{"formula": "(-111) facet of monoclinic HfO2 hydroxylated to 2.3 terminal and 2.3 bridging OH sites per nm²", "case": "band of the bend of OH bonded to two Hf (the 4th highest in wavenumber of 4 such; one mode per cell) at the reacting site after the step O-H* + SiH3(NSi2H6) → O-SiH3* + disilazane, 1.3 nm² supercell", "xc": "rev-vdW-DF2", "remark": "not checked against measurements; the product may have lower forms", "per-cell infrared absorption intensity for light polarized normal to the surface [km/mol]": 14}
{"formula": "the gas-phase ion-pair formation e⁻ + Zr(NMe2)(OH)2 → Zr(OH)2⁻ + NMe2⁺ (rearranged) + e⁻", "xc": "B2GP-PLYP-D3(BJ)//ωB97X-D3(BJ)", "remark": "not checked against measurements", "thermochemical reaction threshold ΔE(0 K) [eV]": 9.28}
{"formula": "amorphous gallium zinc oxide with an atomic Ga:Zn ratio of 1:2", "case": "O atom (neighbours Ga at 1.77 Å (which has 3 O), Zn at 1.98 Å (4 O), Zn at 2.04 Å (4 O); 3.35 Å from the defect) at an O vacancy (charge +2; the missing O was bonded to 1 Ga and 2 Zn; nearest metals Zn at 1.7 Å, Ga at 2.6 Å, Zn at 3.1 Å, Zn at 3.2 Å and Ga at 3.3 Å)", "xc": "LAK with a full core hole on r²SCAN geometries", "remark": "such values missed their lab check; a learned potential made the glass", "defect-induced shift of the same atom's O K-edge onset [eV]": -1.32, "defect-induced shift of the same atom's O K-edge absorption centroid [eV]": -0.30}
{"formula": "clean Ge(100)-p(2×2) surface with asymmetric dimers", "case": "O atom (bonded to C) of intact adsorbed CO, θ = 0.78 nm⁻²", "xc": "r²SCAN ΔSCF on r²SCAN+rVV10 geometries", "remark": "not checked against measurements", "initial-state component of the O 1s binding energy shift with respect to O bound to C in gaseous CO [eV]": 0.74}
{"formula": "reconstructed amorphous Al2O3 with F", "case": "recoil ejection of O from the surface, T = 0 K, cell area A = 1.11 nm², outward recoil ⊥ surface, O bound to 3 substrate Al atoms, height −1.41 Å relative to the topmost atom", "xc": "HSE06 on r²SCAN geometries", "remark": "not checked against measurements; a learned potential made the glass", "E_removal (neutral O to infinite separation, unrelaxed) [eV]": 9.61}
{"formula": "amorphous indium gallium oxide with an atomic In:Ga ratio of 3:1", "case": "In atom (bonded to 7 O; to 6 O without the defect; 3.78 Å from the defect) at interstitial H (charge -1; as a hydroxyl; nearest metals Ga at 2.4 Å, In at 2.4 Å, In at 2.5 Å, In at 2.7 Å and In at 3.5 Å)", "xc": "r2SCAN meta-GGA", "remark": "such values missed their lab check, which had only other elements; a learned potential made the glass; metals trap two of the electrons, and in HSE06 such forms are almost never as stable as charge +1; includes a lasting rearrangement of the glass", "¹¹⁵In nuclear quadrupole coupling constant (C_Q) [MHz]": 193, "quadrupole asymmetry parameter η": 0.17}
{"formula": "adsorbed TaBr5 on the silicon-terminated (10-12) surface of TaSi2 already bearing 6.5 CH3 per square nanometer", "case": "1.53 nm² surface supercell", "xc": "RPBE//rev-vdW-DF2", "remark": "the same calculation in rev-vdW-DF2 missed its lab check on clean surfaces; the surface itself rearranges; an adsorbed state may be short-lived; the clean surface was searched harder than the layer; it binds differently on the clean surface", "E_ads − E_ads(clean surface), positive if weaker [eV]": 0.66}
{"formula": "acetylacetone (enol) adsorbed on diamond(111), with one H on each top C atom", "case": "non-dissociative adsorption, θ = 1.14 nm⁻²", "xc": "r²SCAN+rVV10", "net Bader charge of the adsorbate [e]": -0.03, "change in vacuum level on adsorption [eV]": -0.27}
{"formula": "a shorted capacitor of polar (Pca21) Hf0.5Zr0.5O2 (001) between N-ended TiN(111) electrodes", "case": "8 cation planes thick, ordered alloy, rock-salt TiN strained to fit the film, abrupt single-domain model, polarization counted from cubic fluorite, with 1/2 O added for each outermost cation at its top interface, polarized away from the top interface, at the interface that the polarization points toward", "xc": "r²SCAN+rVV10", "remark": "not checked against measurements; an electrode reconstructed; the film reconstructed here", "interfacial O–Ti contact density (O in the film, Ti in the electrode) [per nm²]": 1.3, "min. contact length (film O to electrode Ti) [Å]": 1.98, "average contact length d_avg from oxygen in the film to titanium in the electrode [Å]": 1.98, "interfacial Hf–N contact density (Hf in the film, N in the electrode) [per nm²]": 5.0, "min. contact length (film Hf to electrode N) [Å]": 2.28, "average contact length d_avg from hafnium in the film to nitrogen in the electrode [Å]": 2.50}
{"formula": "amorphous SiO2 between TiN(001) electrodes with 1.7 more O per nm²", "case": "O atom (bonded to 1 Si at 1.59 Å and 1 Ti at 1.88 Å with an angle of 148°; 3.2 Å from the defect's centre; 2.1 Å into the amorphous SiO2 from the electrode's outer plane) at O on N's site (in the electrode's outer plane) in a stack", "xc": "PBEsol ΔSCF on r²SCAN geometries", "remark": "atoms' shifts narrowly missed their lab check; one small model of the interface; the shift's zero is unsure by a few tenths of an eV", "O 1s binding energy shift with respect to the average in defect-free amorphous SiO2 at 3–5.5 Å from the metal [eV]": -1.69, "initial-state component of the O 1s CLS vs. the mean line in defect-free a-SiO2 at 3–5.5 Å from the metal [eV]": -0.55, "final-state component of the O 1s CLS vs. the mean line in defect-free a-SiO2 at 3–5.5 Å from the metal [eV]": -1.14}
{"formula": "AlI3 on acac-covered Al-terminated θ-CuAl2(001) (2.2 acac per nm²)", "case": "1.83 nm² cell, acac: acetylacetonate", "xc": "rev-vdW-DF2", "remark": "this method missed its lab check on clean surfaces; the layer rearranges into a higher form than its reference, and a lower one may exist; an adsorbed state may be short-lived; the layer has a lower arrangement that the search missed; the clean surface's cell may differ in width", "E_ads − E_ads(clean surface), positive if weaker [eV]": 0.84}
{"formula": "gas-phase addition WOF4 + SiH3N(CH3)2 → W(N(CH3)2)(SiH3O)F4", "xc": "r²SCAN-D4//ωB97X-D3(BJ) (ωB97X-V for some structures)", "remark": "not checked against measurements", "H(products) − H(reactants) at 298 K [kJ mol⁻¹]": -90.5}